DFT results

Nb10CoRh (space group C2/m) / LDA (remark: doubtful: it includes the strain energy of another functional's geometry) / energy of mixing from Nb5Rh and Nb5Co in the Cmmm structure 3.349 meV/atom